Simulation summary

At the transition-state theory on r²SCAN+rVV10 level, the etch step HF(g) → F (on 1 W) + H (on 1 N) (HF splitting its H-F bond, starting over W and N) on bare tetragonal W2N(001), of the β-Mo2N type (A = 1.46 nm² per surface cell) (remark: not checked against measurements; its electronic state is in doubt; the surface is metastable, as it has a lower form) shows a log10 of the rate constant of crossing the barrier in s⁻¹ (from the adsorbed state, 25 °C) of 10.1, a log10 of the rate constant of crossing the barrier in s⁻¹ (from the adsorbed state, 250 °C) of 11.1 and a log10 of the rate constant of crossing the barrier in s⁻¹ (from the adsorbed state, 600 °C) of 11.6.
According to transition-state theory on HSE06-D3(BJ)//r²SCAN+rVV10, the etch step (*O)SiF3 + *Si-F → *O-*Si + SiF4(g) (SiF4 leaving, with a neighbour's F; once the site has reacted with 1 HF) on α-quartz SiO2(0001) with 9.7 × 10¹⁴ F atoms/cm² (1.44 nm² slab model) (remark: r2SCAN+rVV10 missed its lab check on barriers) has a log10 of the rate constant of crossing the barrier in s⁻¹ (25 °C) of -39.5, a log10 of the rate constant of crossing the barrier in s⁻¹ (250 °C) of -17.6 and a log10 of the rate constant of crossing the barrier in s⁻¹ (600 °C) of -5.9.
At the transition-state theory on r²SCAN+rVV10 level, the reaction Si-H* + AlEt3 → Si-Et* + AlHEt2 (ligand's swap with surface hydrogen) on H/Si(100)-(2×1) with one H at each end of every dimer (lateral cell size 1.18 nm²) (remark: not checked against measurements) shows a log10 of the rate constant of crossing the barrier in s⁻¹ (from the adsorbed state, 100 °C) of -0.9, a log10 of the rate constant of crossing the barrier in s⁻¹ (from the adsorbed state, 200 °C) of 1.7, a log10 of the rate constant of crossing the barrier in s⁻¹ (from the adsorbed state, 300 °C) of 3.3 and a log10 of the rate constant of crossing the barrier in s⁻¹ (from the adsorbed state, 400 °C) of 4.5.
At the transition-state theory on r²SCAN+rVV10 level, the etch step (*Ge)2(*GeH)Ge(SH) + HF(g) + H2O(g) → (*Ge)2(*GeH)GeF + H2O(g) + H2S(g) (HF replacing SH, with H2O as the proton's relay) on Ge(100)-(2×1), with one SH and one H on each dimer, and every SH on the same side of the row (at a site where one Ge atom starts bonded to S at 2.26, Ge at 2.45, Ge at 2.46, Ge at 2.50 Å, 1.28 nm² cell) (remark: this method missed its lab check on barriers; the products lie above the transition state) shows a log10 of the rate constant of crossing the barrier in s⁻¹ (from the adsorbed state, 25 °C) of -5.0, a log10 of the rate constant of crossing the barrier in s⁻¹ (from the adsorbed state, 250 °C) of 2.1 and a log10 of the rate constant of crossing the barrier in s⁻¹ (from the adsorbed state, 600 °C) of 5.9.
At the transition-state theory on r²SCAN+rVV10 level, the reaction O-H* + O-AlH2(NEtMe2)* → (O)2AlH(NEtMe2)* + H2 (later ligand exchange; following O-H* + AlH3(NEtMe2) → O-AlH2(NEtMe2)* + H2; the grafted Al is bonded to one O and one OH of the surface) on hydroxylated α-phase Al2O3(0001) at 15.3 bridging OH per nm² (lateral cell size 1.37 nm²) (remark: this method missed its lab check on barriers) shows a log10 of the rate constant of crossing the barrier in s⁻¹ (100 °C) of 7.4, a log10 of the rate constant of crossing the barrier in s⁻¹ (200 °C) of 8.6, a log10 of the rate constant of crossing the barrier in s⁻¹ (300 °C) of 9.4 and a log10 of the rate constant of crossing the barrier in s⁻¹ (400 °C) of 9.9.
According to transition-state theory on RPBE//r²SCAN+rVV10, the ligand transfer F* + AlCl(CH3)2 → Cl* + AlF(CH3)2, which hands Cl to a top Y atom (originally bonded to 8 F) on (010)-oriented YF3 surface (A = 1.66 nm² per surface cell) (remark: r2SCAN+rVV10 missed its lab check on barriers; a higher saddle may lie on the way; a lower path may exist) has a log10 of the rate constant of crossing the barrier in s⁻¹ (from the adsorbed state, 150 °C) of 6.8, a log10 of the rate constant of crossing the barrier in s⁻¹ (from the adsorbed state, 250 °C) of 7.9 and a log10 of the rate constant of crossing the barrier in s⁻¹ (from the adsorbed state, 350 °C) of 8.7.
At the transition-state theory on rev-vdW-DF2//r²SCAN+rVV10 level, the reaction H* + H* → H2(g) (recombinative desorption) at two bonded surface atoms (Al-H and As-H) on otherwise clean AlAs(110) (1.36 nm² cell) (remark: r2SCAN+rVV10 missed its lab check on barriers; a higher saddle may lie on the way) shows a log10 of the rate constant of crossing the barrier in s⁻¹ (400 °C) of 5.1, a log10 of the rate constant of crossing the barrier in s⁻¹ (550 °C) of 6.6 and a log10 of the rate constant of crossing the barrier in s⁻¹ (700 °C) of 7.6.
According to transition-state theory on HSE06-D3(BJ)//r²SCAN+rVV10, the reaction N-AlMe(OiPr)* + NH2 → N-Al(OiPr)(CH2)* + NH3 (hydrogen abstraction by a radical; following N-H* + AlMe2(OiPr) → N-AlMe(OiPr)* + CH4; the grafted Al is bonded to one N and one NH2 of the surface) on AlN(10-10) surface with one NH2 bonded to each topmost Al atom and one H to each topmost N atom (lateral cell size 0.93 nm²) (remark: not checked against measurements) has a log10 of the rate constant of crossing the barrier in s⁻¹ (from the adsorbed state, 300 °C) of 10.8 and a log10 of the rate constant of crossing the barrier in s⁻¹ (from the adsorbed state, 400 °C) of 11.2.